DFT results

compound & system & method & remark & result \\
\hline
the reaction Ir(CH2CH)(C2H4)* → Ir(C2H4)* + CH2CH* on Ir(100) & - & harmonic transition-state theory on optB88-vdW//rev-vdW-DF2 & the same calculation in rev-vdW-DF2 missed its lab check on barriers & log10 of the forward rate constant in s⁻¹ (200 °C) 9.6; log10 of the forward rate constant in s⁻¹ (300 °C) 10.1; log10 of the forward rate constant in s⁻¹ (400 °C) 10.5; log10 of the backward rate constant in s⁻¹ (300 °C, per site at unit coverages) 8.2 \\
reaction Ru(CH3)Cp(CO)2* → Ru(CH2)Cp(CO)2* + H* on Ru(0001) precovered with 7.5 NH per nm² & 1.59 nm² cell & harmonic transition-state theory on rev-vdW-DF2 & this method missed its lab check on clean surfaces' barriers; the layer has a lower arrangement that the search missed; may be too fast, as any rise to the separated fragments isn't counted & log10 of the forward rate constant in s⁻¹ (200 °C) 3.0; log10 of the forward rate constant in s⁻¹ (300 °C) 4.6; log10 of the forward rate constant in s⁻¹ (400 °C) 5.8; log10 of the reaction probability per collision from the gas (300 °C, if the layer doesn't block it) 0.0 \\